When In0.3125Ga0.6875As/In0.4375Ga0.5625As on In0.375Ga0.625As(001) is calculated with HSE06 with spin–orbit coupling, the electron barrier from the first layer into the second is -0.0188 eV, the hole barrier from the first layer into the second is 0.00554 eV, the computed first layer's gap is 0.736 eV and the computed second layer's gap is 0.723 eV.

When β-Al0.25Ga1.75O3/β-Al0.75Ga1.25O3 on β-Al0.5In0.25Ga1.25O3(001) is calculated with a dielectric-dependent hybrid with spin–orbit coupling, the electron barrier from the first layer into the second is 0.423 eV, the computed first layer's gap is 5.15 eV and the computed second layer's gap is 5.61 eV.

We ran HSE06 with spin–orbit coupling on the Si0.59375Ge0.40625–Si heterointerface on Si(001) and found that its electron barrier from the first layer into the second is -0.137 eV, its hole barrier from the first layer into the second is 0.429 eV, its computed first layer's gap is 0.831 eV and its computed second layer's gap is 1.12 eV.

We ran HSE06 with spin–orbit coupling on the Hg0.6875Mg0.3125Te–MgTe heterointerface on Hg0.625Zn0.375Te(001) and found that its electron barrier from the first layer into the second is 1.62 eV, its hole barrier from the first layer into the second is 0.884 eV, its computed first layer's gap is 0.518 eV and its computed second layer's gap is 3.02 eV.

We ran HSE06 with spin–orbit coupling on InAs/In0.75Al0.25P on AlAs0.5Sb0.5(001) and found that its electron barrier from the first layer into the second is 0.793 eV, its hole barrier from the first layer into the second is 0.577 eV, its computed first layer's gap is 0.325 eV and its computed second layer's gap is 1.70 eV.

We ran a dielectric-dependent hybrid with spin–orbit coupling on β-Al0.25In0.5Ga1.25O3/β-In0.5Ga1.5O3 on β-Al0.25In0.5Ga1.25O3(001) and found that its electron barrier from the first layer into the second is -0.140 eV, its computed first layer's gap is 4.53 eV and its computed second layer's gap is 4.46 eV.

We ran HSE06 with spin–orbit coupling on the GaSb–Hg0.25Cd0.75Se heterointerface on GaSb(110) (remark: this method failed a lab check: barrier for electrons) and found that its electron barrier from the first layer into the second is -0.928 eV.

When Zn0.125Cd0.875Te/Zn0.25Mg0.75Te on Zn0.25Cd0.75Te(001) is calculated with HSE06 with spin–orbit coupling, the electron barrier from the first layer into the second is 0.729 eV, the hole barrier from the first layer into the second is 0.540 eV, the computed first layer's gap is 1.30 eV and the computed second layer's gap is 2.57 eV.

When the InAs–Al0.5625Ga0.4375Sb heterointerface on InAs(110) is calculated with HSE06 with spin–orbit coupling, the electron barrier from the first layer into the second is 1.29 eV, the hole barrier from the first layer into the second is -0.428 eV, the computed first layer's gap is 0.300 eV and the computed second layer's gap is 1.16 eV.

We ran HSE06 with spin–orbit coupling on the In0.5Ga0.5P–In0.375Al0.5Ga0.125As0.875P0.125 heterointerface on GaAs(001) and found that its electron barrier from the first layer into the second is 0.0477 eV, its hole barrier from the first layer into the second is -0.266 eV, its computed first layer's gap is 1.94 eV and its computed second layer's gap is 1.72 eV.

We ran HSE06 with spin–orbit coupling on Mg0.125Zn0.875O/ZnO on ZnO(0001) and found that its electron barrier from the first layer into the second is -0.178 eV, its computed first layer's gap is 2.74 eV and its computed second layer's gap is 2.47 eV.

When the Hg0.6875Zn0.1875Mg0.125S0.0625Te0.9375–Zn0.375Cd0.625Te heterointerface on CdTe(110) is calculated with HSE06 with spin–orbit coupling, the electron barrier from the first layer into the second is 0.778 eV, the hole barrier from the first layer into the second is 0.202 eV, the computed first layer's gap is 0.225 eV and the computed second layer's gap is 1.21 eV.

We ran HSE06 with spin–orbit coupling on the In0.125Ga0.875As–GaAs0.5625P0.4375 heterointerface on GaAs(001) and found that its electron barrier from the first layer into the second is 0.397 eV, its hole barrier from the first layer into the second is 0.186 eV, its computed first layer's gap is 1.09 eV and its computed second layer's gap is 1.67 eV.

When In0.1875Ga0.8125As/Al0.125Ga0.875As0.8125Sb0.1875 on GaAs(001) is calculated with HSE06 with spin–orbit coupling, the electron barrier from the first layer into the second is 0.311 eV, the hole barrier from the first layer into the second is -0.157 eV, the computed first layer's gap is 1.02 eV and the computed second layer's gap is 1.17 eV.

We ran a dielectric-dependent hybrid with spin–orbit coupling on the NaNbO3–K0.5Na0.5TaO3 heterointerface on NdGaO3(001) (remark: this method failed a lab check: barrier for electrons) and found that its electron barrier from the first layer into the second is 0.465 eV.

We ran HSE06 with spin–orbit coupling on the Zn0.625Cd0.375Te–ZnTe heterointerface on Zn0.625Cd0.375Te(001) and found that its electron barrier from the first layer into the second is 0.235 eV, its hole barrier from the first layer into the second is -0.0732 eV, its computed first layer's gap is 1.62 eV and its computed second layer's gap is 1.78 eV.